Q: What does r2SCAN meta-GGA give for the neutral point defect Oᵢ in ordered Ba₀.₇₅Ca₀.₂₅Te (Cmmm) (supercell of 32 atoms)?
A: The largest displacement of a host atom is 0.512 Å.

Q: What does DFT (PBEsol) give for the neutral point defect Csᵢ in CsLaIn₂Br₆ (R3) (supercell of 30 atoms)?
A: The largest displacement of a host atom is 0.866 Å.

Task: estimate the DFT (PBEsol) result for the neutral point defect Hᵢ in In₁₃Bi₃ (Amm2) (supercell of 32 atoms).
Answer: largest displacement of a host atom 0.429 Å

Task: estimate the r²SCAN+D3(BJ) result for the neutral point defect Oᵢ in Zr₂SnPtSe₈ (P3m1) (supercell of 36 atoms).
Answer: largest displacement of a host atom 2.571 Å

Q: What does r2SCAN meta-GGA give for the neutral point defect Oᵢ in In₄BSb₅ (Cm) (supercell of 30 atoms)?
A: The largest displacement of a host atom is 0.952 Å.

Q: What does HSE06 hybrid DFT give for the neutral point defect V_O in SrLa₂RuO₆ (R-3) (supercell of 30 atoms)?
A: The largest displacement of a host atom is 0.444 Å.

Task: estimate the r2SCAN meta-GGA result for the neutral point defect Bᵢ in InB₃N₄ (P3m1) (supercell of 32 atoms).
Answer: largest displacement of a host atom 0.548 Å

Q: What does r2SCAN meta-GGA give for the neutral point defect V_O (site 3 of 8) in Sr₃CaSn₄O₁₂ (Pm) (supercell of 40 atoms)?
A: The largest displacement of a host atom is 0.133 Å.